First-principles data

[DFT (PBEsol)] Na₆OTe₂ (Fm-3m): formation energy from the elements = -0.96 eV per atom
[r2SCAN meta-GGA] PdRuF₆ (R-3), +1% biaxial strain in the (0001) plane: minimum optical phonon frequency ω_min at the Γ point (imaginary modes negative) = -857.5 cm^-1
[DFT (PBEsol)] Rb₂HfCl₄Br₂ (I4/m): second-order elastic constant C33 = 14.55 GPa, second-order elastic constant C44 = 4.85 GPa, Poisson's ratio (Hill) = 0.287, polycrystalline P-wave velocity = 2.032 km s⁻¹, v_t (polycrystal) = 1.110 km s⁻¹, θ_D from elastic constants = 117.8 K
[SevenNet-l3i5 (machine-learned potential)] LiMgTlF₄ (I4mm): formation energy from the elements = -2.78 eV per atom